Computed values

Dy3CuSiS7 in P63, at 300 K; DFT-r2SCAN; median mean free path Λ of thermal energy carriers 56 nm; median heat-carrier speed 2.4 km/s; thermal-conductivity-weighted median phonon lifetime 16 ps
RbGa3 in I-4m2, tetragonal, at 600 K; DFT-r2SCAN; median mean free path Λ of thermal energy carriers 12 nm; median heat-carrier speed 2.1 km/s; thermal-conductivity-weighted median phonon lifetime 5.2 ps
BeCN2 in I-42d, tetragonal, at 600 K; DFT-r2SCAN; median mean free path Λ of thermal energy carriers 14 nm; median heat-carrier speed 4.3 km/s; thermal-conductivity-weighted median phonon lifetime 3.0 ps
AgFeS2 (silver iron sulfide) in I-42d, tetragonal, at 300 K; DFT-r2SCAN; median mean free path Λ of thermal energy carriers 33 nm; median heat-carrier speed 1.6 km/s; thermal-conductivity-weighted median phonon lifetime 18 ps
BaUO4 (barium uranate) in Pbcm, orthorhombic, at 300 K; DFT-r2SCAN; median mean free path Λ of thermal energy carriers 11 nm; median heat-carrier speed 2.2 km/s; thermal-conductivity-weighted median phonon lifetime 6.3 ps
3R-LaCuO2, at 600 K; DFT-r2SCAN; median mean free path Λ of thermal energy carriers 65 nm; median heat-carrier speed 2.9 km/s; thermal-conductivity-weighted median phonon lifetime 19 ps
CrTeS in P3m1, at 300 K; r2SCAN+rVV10; median mean free path Λ of thermal energy carriers 33 nm; median heat-carrier speed 1.9 km/s; thermal-conductivity-weighted median phonon lifetime 13 ps
Sr4Mn3O8Cl2 in I4/mmm, tetragonal, at 600 K; r2SCAN+U+rVV10; median mean free path Λ of thermal energy carriers 7.8 nm; median heat-carrier speed 3.1 km/s; thermal-conductivity-weighted median phonon lifetime 2.6 ps